Computed values

When N at the S position in zinc-blende ZnS in F4̄3m (dopant: N, 25%) is calculated with PBE+D3 (remark: doubtful), the net spin moment of the cell is 0.036 μB and the largest spin moment on one atom is 0.007 μB.
We ran PBEsol on a (110)-oriented cubic BiTl surface in F4̄3m (slab thickness = 14.5 Å) (remark: doubtful: the cells may differ in a second way, such as a distortion that only some of them made, so their differences needn't come from the stated change) and found that its density of states within about 0.2 eV of the Fermi level is 0.187 states/eV per atom.
When tetragonal Ga₄InAs₅ in I4̄ is calculated with GFN1-xTB (tight binding), the bulk modulus is 60 GPa.
We ran SevenNet-0+D3(BJ) (machine-learned potential) on a (100)-oriented tetragonal SnTiSr₂O₆ surface in I4/m (slab thickness = 8.4 Å) and found that its surface energy is 1.31 J/m2.